Calculated properties

| formula | space group | theory | ΔEf [eV per atom] |
|---|---|---|---|
| hexagonal Ru3Sc3As2P | P-62m | r²SCAN | -1.17 |
| Fe13Ge3 | Pm-3m | r²SCAN | -0.03 |